Calculated properties

| Formula | Space group | Case | Functional | Remark | Result |
|---|---|---|---|---|---|
| WMoTe₄ | - | 2D form | SevenNet-l3i5 (machine-learned potential) | - | formation energy from the elements -0.22 eV atom⁻¹ |
| monoclinic WVCN | P2/m | - | PBEsol | - | electronic density of states near the Fermi level (within about 0.2 eV) 0.320 states/eV per atom |
| rhombohedral MgHgSe₂ | R3m | +2% biaxial strain in the (10-10) plane | GW (G0W0@PBE) | - | calculated direct gap Eg,dir 0.793 eV |
| monoclinic cadmium diarsenate | C2/m | on the lattice of Mg2As2O7 | PBE0 | - | calculated Eg 4.52 eV |
| rhombohedral PbSnCl₄ | R3̄m | -2.4% biaxial strain in the (11-20) plane | MACE-MPA-0 (machine-learned potential) | - | energy relative to the unstrained structure 5.043 meV/atom; average in-plane normal stress (+ tensile, − compressive) -1.232 GPa |
| rhombohedral MgZnO₂ | R3̄m | - | MACE-MPA-0 (machine-learned potential) | - | ΔE relative to Pmc21 42.30 meV/atom |
| PbZnSe2 | R3m | - | PBE | - | mean atomic volume 31.5 A^3/atom |
| trigonal Mg₂CdZnTe₄ | P3m1 | - | PBE | - | calculated direct gap Eg,dir 1.208 eV |
| orthorhombic SrPbZr₂O₆ | Pmm2 | on the lattice of CaPbZr2O6 | HSE06@PBE | - | calculated Eg 4.91 eV |
| rhombohedral gadolinium orthoaluminate | R3̄c | +3% uniaxial strain along [1-100] | PBE | doubtful: the cells may differ in a second way, such as a distortion that only some of them made, so their differences needn't come from the stated change | harmonic average of the effective mass of holes over crystal directions 1.945 m₀; energy relative to the unstrained structure 7.512 meV/atom; σ_uniaxial (tensile > 0) 7.903 GPa |
| monoclinic PtPd₃GeSi₃ | Pm | - | PET-OMat-S (machine-learned potential) | - | mean atomic volume 15.6 A^3/atom |
| trigonal NbWS₃Te | P3m1 | -3% biaxial strain in the (0001) plane | PBE+D3(BJ) | - | mean atomic volume 18.4 A^3/atom |